First-principles data

According to r²SCAN+D3(BJ), Zr<sub>3</sub>S<sub>5</sub>Te (space group P3m1) (external pressure of 3 GPa) has a lattice constant a of 3.664 Å, a lattice constant c of 17.28 Å, a density of 4.642 g/cm³, a mean distance to the nearest neighbour of 2.581 Å, a shortest distance from S to its first shell of neighbours of 2.512 Å and a longest distance from S to its first shell of neighbours of 2.561 Å.

At the r²SCAN level, BaSrTa2O6 (space group P4/mmm) shows a resistivity from phonons at 300 K (in the basal plane) of 9.955 μΩ cm, a resistivity from phonons at 300 K (along c) of 9.839 μΩ cm, an electron-phonon coupling constant λ of 0.236 and an electrons' mean free path at 300 K of 15.51 nm.

According to GGA-PBEsol, KLuTe<sub>2</sub> (space group R-3m) has a density of 5.857 g/cm³, a mean distance to the nearest neighbour of 3.130 Å, a lattice constant a of 4.353 Å, a lattice constant c of 24.32 Å and a mean distance from the Lu site to its 6 nearest neighbours of 3.020 Å.

According to GGA-PBEsol, Nb<sub>3</sub>Rh (space group P4/mmm) has a longitudinal speed of sound in a polycrystal of 5.670 km/s, a transverse speed of sound in a polycrystal of 2.728 km/s and an elastic Debye temperature of 359.5 K.

At the r²SCAN level, Ba<sub>3</sub>Sc<sub>2</sub>Cu<sub>2</sub>O<sub>5</sub>S<sub>2</sub> (space group I4/mmm) (-0.75% [001] uniaxial strain) shows a lowest optical phonon at the zone centre (negative if imaginary) of 43.62 cm⁻¹, a mean electronic relative permittivity of 5.358, a long-wavelength refractive index (mean over directions) of 2.315 and a birefringence (extraordinary less ordinary index) of -0.111.

At the r²SCAN level, BaSrHgAs<sub>2</sub> (space group Cmc2<sub>1</sub>) shows a lowest optical phonon at the zone centre (negative if imaginary) of 43.53 cm⁻¹.

At the r²SCAN level, Au<sub>2</sub>PtZn<sub>4</sub> (space group R-3m) shows a formation energy of -0.3 eV/atom.

At the DSH level, CsInI2 (space group C2/c) shows a calculated band gap of 3.9 eV.

According to HSE, ZrCuGaSn (space group P-1) has a calculated band gap of 0.0 eV.

According to r²SCAN+rVV10, Sr<sub>3</sub>Zn (space group P4/mmm) has a volume of 41 Å³/atom.

At the r²SCAN+SOC level, RuCu<sub>3</sub> (space group P-6m2) (remark: doubtful) shows a mean Fermi velocity of 4.545 10⁵ m/s.

According to PET-MAD-S 1.6 (machine-learned potential), HgInAt<sub>4</sub> (space group I-4) (remark: doubtful: it relaxed to a cell whose proportions differ from the given one's by over 8%) has a shear modulus (Hill average) of 2.30 GPa, a Young's modulus (Hill average) of 6.40 GPa, an elastic constant C11 of 13.64 GPa, an elastic constant C12 of 5.77 GPa, an elastic constant C13 of 8.92 GPa and an elastic constant C33 of 11.16 GPa.

At the PET-OMat-S (machine-learned potential) level, Co<sub>3</sub>PtNi<sub>2</sub> (space group P3m1) shows a formation energy of 0.0 eV/atom.

According to optB88-vdW, Ta<sub>2</sub>RhSi<sub>2</sub> (space group P4/mbm) has a volume of 15 Å³/atom.

At the r²SCAN level, YZnSi (space group I4<sub>1</sub>md) shows a density of states within about 0.2 eV of the Fermi level of 0.381 states/eV per atom, a Drude plasma energy (mean over directions) of 4.198 eV, a Drude plasma energy (in the basal plane) of 4.211 eV, a Drude plasma energy (along c) of 4.172 eV, a resistivity times mean free path, ρλ (mean over directions) of 17.05 10⁻¹⁶ Ω m² and a resistivity times mean free path, ρλ (in the basal plane) of 16.85 10⁻¹⁶ Ω m².

According to r²SCAN, K<sub>4</sub>PdPtS<sub>4</sub> (space group Cm) has a mean distance from Pd to its 4 nearest neighbours of 2.383 Å and a mean distance from Pt to its 4 nearest neighbours of 2.374 Å.